First-principles data

| compound | system | theory | remark | result |
|---|---|---|---|---|
| bare (100) surface of MgO | etch step PF3(g) → F (on 2 Mg) + PF2 (on 2 Mg and 1 O), with the surface's Mg-O parted (PF3 breaking its P-F bond), simulation cell of 1.41 nm² | r2SCAN+rVV10 | the product is barely a minimum | ZPE(product) − ZPE(separated reactants) 0.02 eV |
| Si(111), with one H on each top Si atom | etch step (*Si)3SiH + OH(g) → (*Si)3Si• + H2O(g) (OH• taking H), 1.15 nm² cell | r2SCAN+rVV10 | - | zero-point contribution to ΔE_rxn from separated reactants to separated products 0.13 eV |
| hydroxylated In2O3(111) (bixbyite) carrying 3.4 bridging OH groups per nm² | etch step *In + *OH + HBr(g) → *In-Br + H2O(g) (HBr turning OH into H2O), simulation cell of 1.78 nm² | r2SCAN+rVV10 | - | zero-point contribution to ΔE_rxn from separated reactants to separated products 0.09 eV |
| otherwise H-terminated Ge(111) | reaction Br* + H* → HBr(g) (recombinative desorption) at two neighbouring top atoms (Ge-Br and Sn-H), A = 1.25 nm² per surface cell | r2SCAN+rVV10 | - | difference in zero-point energy between the separated products and the reactant state (products minus reactant) -0.05 eV |
| fluorinated α-Al2O3(0001) with 15.3 F/nm² | ligand transfer F* + SiCl4 → Cl* + SiFCl3, which hands Cl to a top Al atom (originally bonded to 3 O and 3 F; already with 2 Cl in place of as many F), surface area of 1.37 nm² per cell | r2SCAN+rVV10 | a surface atom is also pulled from its site; the product has a lower form | zero-point vibrational energy correction to the overall reaction energy, separated reactants to separated products -0.03 eV |
| clean m-ZrO2 (001) surface | etch step (*Cl)3(*O)(*OH)ZrCl → the surface without it + ZrCl4(g) (ZrCl4 leaving; once the site has reacted with 4 HCl), simulation cell of 1.07 nm² | r2SCAN+rVV10 | the surface is metastable, as it has a lower form | zero point correction to the reaction energy (separated products) -0.02 eV |
| α-cristobalite SiO2(101) slab with 4.9 single Si–OH groups per square nanometer of surface | reaction O-H* + ZrCp(NMe2)3 → O-Zr(NMe2)3* + CpH (first ligand exchange), in-plane supercell area of 1.63 nm² | r2SCAN+rVV10 | other bonds change too | change in zero-point energy from isolated reactants to isolated products -0.06 eV |
| bare Ge(111), with adatoms and rest atoms (2×2) | etch step ClF3(g) → ClF (near the surface, with no covalent bond to it) + 2 F (each on 1 Ge) (ClF3 breaking its Cl-F bond), 1.66 nm² cell | r2SCAN+rVV10 | - | ZPE(product) − ZPE(separated reactants) 0.00 eV |
| LaAlO3 in the amorphous state | reaction La-O + H2 → La-H + H-O of one molecule with one La-O bond, one 2.79 Å bond, chosen for its low-lying saddle point, between the attacked La (bonded to 6 O) and the leaving O (bonded to 4 La, at 87°, 127° and 130° to the bond) | r2SCAN+rVV10 | a learned potential made the glass; other bonds change too; the attacked bond doesn't fully break | ZPE(products) − ZPE(free reactant molecule) − ZPE(empty glass) 0.23 eV |
| Y2O3 in the amorphous state | reaction Y-O + NH3 → Y-NH2 + H-O of one molecule with one Y-O bond, at one representative 2.21 Å Y–O bond, attacked Y coordinated by 6 O, leaving O by 4 Y at 94°, 106° and 132° to that bond | r2SCAN+rVV10 | a learned potential made the glass; other bonds change too; the attacked bond doesn't fully break; includes a lasting rearrangement of the glass | ZPE(products) − ZPE(free reactant molecule) − ZPE(empty glass) 0.12 eV |